Calculated properties

PBEsol run on La, (0001) film, about 12 Å thick, with Y for the outermost La finished: WF = 3.42 eV